DFT results

formula; space group; theory; average volume per atom [A^3/atom]
Al4TeSe2S; P3m1; MACE-MPA-0+D3(BJ) (machine-learned potential); 25
AuBiNH; R3m; rev-vdW-DF2; 16